Simulation summary

At the DFT-r2SCAN level, the (0 0 1) surface of Ce3MnC3 (cerium manganese carbide) (Cmcm, no. 63) shows a specific surface energy of 1.07 J/m2.

According to DFT-r2SCAN, intermetallic RbSnBi (C2221, no. 20) (temperature: 300) has a r2SCAN Boltzmann-transport lattice thermal conductivity κ_l along the best-conducting direction at 300 K of 0.28 W m-1 K-1, a mean κ_lat at 300 K with no phonon–isotope scattering (r2SCAN phonon BTE) of 0.27 W m-1 K-1, a four-phonon scattering rate of heat-carrying phonons normalized to their total rate at 300 K (Boltzmann equation, r2SCAN functional) of 11.5 %, a Λ at κ_cum/κ_L = 0.5 (r2SCAN phonon BTE, 300 K) of 17.0 nm, an a-axis lattice thermal conductivity at 300 K (r2SCAN, phonon BTE) of 0.27 W m-1 K-1 and a lattice contribution to the thermal conductivity along b at 300 K (Boltzmann transport, r2SCAN meta-GGA) of 0.28 W m-1 K-1.

At the isotropic Eliashberg theory in r²SCAN level, Sc6Zr2C6NH (Fm-3m, no. 225) (spin-orbit: if heavy) shows an isotropic Eliashberg T_c (r2SCAN, SOC-corrected where applicable) of 4.5 K.

At the r²SCAN+rVV10 level, Be3PtTe4 (beryllium platinum telluride) (P42/mmc, no. 131) shows a bulk modulus of 68 GPa.